With DD-PBE0 on HSE06 geometries, we obtain for a Cu-on-Si substitution (CuSi) in 3C-carborundum (3C polytype, charge -1, spin 1, about C3v symmetry, nucleus: Si with 4 C at 1.84 to 1.90 Å, 3.13 Å from the atom with the most spin, mean of 3 alike) (remark: the isotropic part lacks core polarization) a ²⁹Si isotropic hf coupling (Axx + Ayy + Azz)/3 of 8.50 MHz and an A_dip(²⁹Si) (A∥ = A_iso + 2A_dip) of 0.19 MHz.

Calculations on a Se–Zn defect pair (SeSi–ZnSi) in diamond cubic elemental silicon (No. 227) (charge +1, spin 1/2, about Cs symmetry, nucleus: Si with 4 Si at 2.35 to 2.36 Å, 3.8 Å from the atom with the most spin, mean of 2 alike, the higher in isotropic coupling's size of 2 such) with r²SCAN on HSE06 geometries (remark: probably depends on the cell's size; the isotropic part lacks core polarization) yield a ²⁹Si isotropic hf coupling (Axx + Ayy + Azz)/3 of -7.16 MHz and an A_dip(²⁹Si) (A∥ = A_iso + 2A_dip) of -2.80 MHz.

Calculations on a C–Si defect pair (CAl–SiAl) in corundum (aluminum(III) oxide) (charge +1, spin 1/2, about C3 symmetry, nucleus: Si with 6 O at 1.77 to 1.87 Å, part of the defect, 3.58 Å from the atom with the most spin) with r²SCAN on HSE06 geometries (remark: the isotropic part lacks core polarization) yield a ²⁹Si isotropic hf coupling (Axx + Ayy + Azz)/3 of -0.80 MHz and an A_dip(²⁹Si) (A∥ = A_iso + 2A_dip) of -0.26 MHz.

Calculations on a C–C defect pair (CN–CN) in sinoite (disilicon dinitride oxide) (charge -1, spin 1/2, about C1 symmetry, nucleus: Si with 1 O at 1.64 Å, 1 N at 1.75 Å and 2 C at 1.75 to 1.80 Å, 1.8 Å from the atom with the most spin) with HSE06 (remark: the isotropic part lacks core polarization) yield a ²⁹Si isotropic hf coupling (Axx + Ayy + Azz)/3 of 36.1 MHz and an A_dip(²⁹Si) (A∥ = A_iso + 2A_dip) of -0.64 MHz.

Calculations on a Si–W defect pair (SiHf–WHf) in HfZrO4 (hafnium zirconate) (No. 7) (polar orthorhombic phase, Hf and Zr in alternate (001) planes, charge -1, spin 3/2, about C1 symmetry, nucleus: Si with 4 O at 1.65 to 1.68 Å, part of the defect, 3.91 Å from the atom with the most spin) with r²SCAN on HSE06 geometries (remark: the isotropic part lacks core polarization) yield a ²⁹Si isotropic hf coupling (Axx + Ayy + Azz)/3 of -0.56 MHz and an A_dip(²⁹Si) (A∥ = A_iso + 2A_dip) of -0.22 MHz.

Calculations on a B–P defect pair (BSi–PSi) in zircon-type hafnium(IV) silicate (charge +1, spin 1/2, about Cs symmetry, nucleus: Si with 4 O at 1.62 to 1.63 Å, 3.22 Å from the atom with the most spin) with PBEsol on HSE06 geometries (remark: the isotropic part lacks core polarization) yield a ²⁹Si isotropic hf coupling (Axx + Ayy + Azz)/3 of 1.74 MHz and an A_dip(²⁹Si) (A∥ = A_iso + 2A_dip) of -0.26 MHz.

With r²SCAN on HSE06 geometries, we obtain for a Cd-on-Si substitution (CdSi) in zinc blende SiGe (an ordered alloy, charge 0, spin 1, about C3v symmetry, nucleus: Si with 4 Ge at 2.37 to 2.41 Å, 4.79 Å from the atom with the most spin, mean of 3 alike) (remark: the ground state is unsure; probably depends on the cell's size; the isotropic part lacks core polarization) a ²⁹Si isotropic hf coupling (Axx + Ayy + Azz)/3 of -2.97 MHz and an A_dip(²⁹Si) (A∥ = A_iso + 2A_dip) of -1.02 MHz.

Calculations on Ag in an interstitial position (Ag(i)) in β-trisilicon tetranitride (charge 0, spin 1/2, about C3h symmetry, nucleus: Si with 4 N at 1.72 to 1.77 Å, 2.71 Å from the atom with the most spin, mean of 3 alike) with DD-PBE0 on HSE06 geometries (remark: the isotropic part lacks core polarization) yield a ²⁹Si isotropic hf coupling (Axx + Ayy + Azz)/3 of 3.85 MHz and an A_dip(²⁹Si) (A∥ = A_iso + 2A_dip) of -1.00 MHz.